Calculated properties

Q: What does HSE06 give for Na2TeO4 [Pbcn]?
A: The calculated VBM–CBM gap is 3.89 eV.

Task: estimate the GW (G0W0 from r2SCAN) result for Ag2HgGeSe2S2 [C2, No. 5].
Answer: calculated VBM–CBM gap 1.07 eV

Task: estimate the r²SCAN result for Ca7Ni4Si13 [P4/m].
Answer: calculated VBM–CBM gap 0.00 eV

Task: estimate the HSE06 result for KNaBeH4 [P63].
Answer: calculated VBM–CBM gap 5.66 eV

Q: What does HSE06 give for CsAlThS4 [P21/m, No. 11]?
A: The calculated VBM–CBM gap is 3.23 eV.

Task: estimate the HSE06 result for In2AlSbSe6 [C2/c, No. 15].
Answer: calculated VBM–CBM gap 1.86 eV

Q: What does HSE06 give for Rb3ZnBr5 [Pnma]?
A: The calculated VBM–CBM gap is 4.97 eV.

Q: What does r²SCAN give for Cu2ZnO4 [Pbcm, No. 57]?
A: The calculated VBM–CBM gap is 0.32 eV.